Simulation summary

formula, space group, case, method, remark, theoretical band gap [eV]
magnesium hafnate (MgHfO3), "C2/m, #12", -, B3LYP, -, 5.77
LaYSc2O6, "Cm, #8", +2.25% [100] uniaxial strain, GW (G₀W₀@PBE), -, 5.03
tin ditelluride (SnTe2), "Fd-3m, #227", "biaxial ε∥ = -3%, (001) plane", DFT (LDA), -, 0.00
Sn3Ge3N8, "Imm2, #44", -, HSE06@PBE, -, 1.59
Sn3GeSi2N8, "Pm, #6", "biaxial ε∥ = -0.75%, (001) plane", DFT-PBE, -, 1.26
GaAlN2O8, "C2, #5", -, DFT-PBEsol, -, 4.19
LuScSi2O7, "C2, #5", pressure: 2 GPa, DFT-PBE, -, 4.74
Pb2TiTaO6, "P4/mmm, #123", -, rSCAN, -, 0.00
MgSnCd2S4, "C2/m, #12", pressure: 12 GPa, DFT (r2SCAN), doubtful: the gap is so narrow that the bands may be crossed or inverted, 0.02
CdTiAs2, "R3m, #160", -, hybrid DFT (HSE06), -, 0.78
ScGaSi2O7, "C2, #5", pressure: 15 GPa, GW (G₀W₀@PBE), -, 7.28
W2Se3Te, -, "sheet, +3.2% biaxial strain in its plane", hybrid DFT (HSE06), -, 1.56
gallium monotelluride (GaTe), -, freestanding sheet, HSE06@PBE, -, 2.20
magnesium monosulfide (MgS), "P63mc, #186", -1.5% [1-100] uniaxial strain, DFT (r2SCAN), -, 4.04
BaSrSnTiO6, "Pmm2, #25", -, GW (G₀W₀@PBE), -, 4.57
InAlSb2, R3m, -, HSE06@PBE, -, 1.06